Simulation summary

Formula; Symmetry; Functional; Average hole effective mass [m₀]; measured
NaCaIBr2; C2/m, No. 12; r²SCAN+rVV10, averaged at 300 K; 15.91; -
ZnGeP2; Pmc21; r²SCAN, averaged at 300 K; 0.38; ZnGeP2 (chalcopyrite, I-42d): hole mass = 0.5 m_e
Ba2PbWO6; R-3; r²SCAN, averaged at 300 K; 0.49; -
silver iodide; P63/mmc, No. 194; r²SCAN+D4, averaged at 300 K; 1.02; -